Calculated properties

Calculations on Cs2PdCl4 in P4/mmm with r2SCAN+rVV10 yield a mean Bader basin volume (Cs) of 37.1 Å³, a mean Bader basin volume (Pd) of 23.7 Å³ and a mean Bader basin volume (Cl) of 32.0 Å³. Calculations on orthorhombic La6Pd5Ag in Immm with r2SCAN yield a mean Bader basin volume (La) of 22.7 Å³, a mean Bader basin volume (Pd) of 27.7 Å³ and a mean Bader basin volume (Ag) of 26.9 Å³. Calculations on monoclinic Ba3Ge2As4 in C2/c with r2SCAN+rVV10 yield a mean Bader basin volume (Ba) of 29.1 Å³, a mean Bader basin volume (Ge) of 21.0 Å³ and a mean Bader basin volume (As) of 37.5 Å³. Calculations on monoclinic Tl8HfMo6O24 in C2/m with r2SCAN yield a mean Bader basin volume (Tl) of 28.3 Å³, a mean Bader basin volume (Hf) of 10.1 Å³, a mean Bader basin volume (Mo) of 11.1 Å³ and a mean Bader basin volume (O) of 16.7 Å³.